compound	space group	case	functional	result
MgO₆Zn₅	#8	under biaxial strain of -2.25% in the (001) plane	DFT-PBE	longest O–neighbour distance in the first coordination sphere 2.006 Å; lattice strain perpendicular to the (001) planes 2.467 %
silica	#46	-	DFT-PBEsol	longest O–neighbour distance in the first coordination sphere 1.622 Å
CoO₅SrY₂	#71	-	DFT-PBEsol	longest O–neighbour distance in the first coordination sphere 2.371 Å
ZrMo2O8	C2/c	+1.5% biaxial strain in the (010) plane	DFT-PBE	longest O–neighbour distance in the first coordination sphere 2.469 Å; lattice strain perpendicular to the (010) planes -1.827 %
CuInO	#67	-	DFT-PBEsol	longest O–neighbour distance in the first coordination sphere 1.819 Å
ordered Sn₀.₅Si₀.₅O₂	#14	under biaxial strain of -2.4% in the (001) plane	DFT (r2SCAN)	longest O–neighbour distance in the first coordination sphere 2.070 Å; lattice strain perpendicular to the (001) planes 1.628 %
MoO₉W₂	#65	under biaxial strain of -1.5% in the (001) plane	DFT (r2SCAN)	longest O–neighbour distance in the first coordination sphere 1.905 Å; lattice strain perpendicular to the (001) planes 0.188 %
α-cobalt sulfate	-	-	DFT-PBE	longest O–neighbour distance in the first coordination sphere 1.515 Å
O₅SnW	#38	under biaxial strain of -1% in the (010) plane	DFT-PBEsol	longest O–neighbour distance in the first coordination sphere 2.055 Å; lattice strain perpendicular to the (010) planes 0.605 %
BiFeTa2O8	Cm	+1% uniaxial strain along [010]	DFT-PBEsol	longest O–neighbour distance in the first coordination sphere 2.442 Å; average transverse strain -0.291 %
tin monoxide	#31	under biaxial strain of +1.2% in the (010) plane	rVV10	longest O–neighbour distance in the first coordination sphere 2.193 Å; lattice strain perpendicular to the (010) planes -0.628 %
PbCdS2O6	Pm	+0.75% biaxial strain in the (001) plane	DFT-PBEsol	longest O–neighbour distance in the first coordination sphere 1.555 Å; lattice strain perpendicular to the (001) planes -0.542 %
polar orthorhombic zirconia	-	under biaxial strain of +2% in the (100) plane	DFT-PBE	longest O–neighbour distance in the first coordination sphere 2.319 Å; lattice strain perpendicular to the (100) planes -1.327 %
ZrSi2O6	C222	at 1.5 GPa	DFT (r2SCAN)	longest O–neighbour distance in the first coordination sphere 1.613 Å; volumetric strain -1.416 %
CrMnO₄	#65	uniaxial strain ε = -2.25% along [100]	DFT-PBEsol	longest O–neighbour distance in the first coordination sphere 1.890 Å; average transverse strain 0.381 %
NbO₆ScSr₂	#38	under biaxial strain of +1.5% in the (010) plane	DFT-PBEsol	longest O–neighbour distance in the first coordination sphere 2.176 Å; lattice strain perpendicular to the (010) planes -0.947 %
ordered Hf₀.₂₅Zr₀.₇₅O₂	#38	under biaxial strain of -3% in the (001) plane	DFT-PBEsol	longest O–neighbour distance in the first coordination sphere 2.634 Å; lattice strain perpendicular to the (001) planes 1.549 %
Cd₂O₈SSe	#6	under biaxial strain of +1% in the (001) plane	DFT-PBE	longest O–neighbour distance in the first coordination sphere 1.692 Å; lattice strain perpendicular to the (001) planes -0.946 %
Ta2O5	Cmmm	+4.5% uniaxial strain along [100]	DFT-PBEsol	longest O–neighbour distance in the first coordination sphere 2.150 Å; average transverse strain -1.156 %
Li2BeSiO4	Pc	+0.75% uniaxial strain along [010]	DFT-PBEsol	longest O–neighbour distance in the first coordination sphere 1.662 Å; average transverse strain -0.190 %
WMoO6	Pmn21	+2% biaxial strain in the (010) plane	r²SCAN+rVV10	longest O–neighbour distance in the first coordination sphere 2.132 Å; lattice strain perpendicular to the (010) planes -2.538 %
CrVO4-type O₄PV	-	under biaxial strain of -1.5% in the (001) plane	DFT (r2SCAN)	longest O–neighbour distance in the first coordination sphere 1.554 Å; lattice strain perpendicular to the (001) planes 1.364 %
PZT 50/50	#25	under biaxial strain of -1% in the (100) plane	DFT-PBEsol	longest O–neighbour distance in the first coordination sphere 2.081 Å; lattice strain perpendicular to the (100) planes 0.759 %
lead sesquioxide	#14	uniaxial strain ε = +2.4% along [100]	DFT-PBEsol	longest O–neighbour distance in the first coordination sphere 2.478 Å; average transverse strain -0.616 %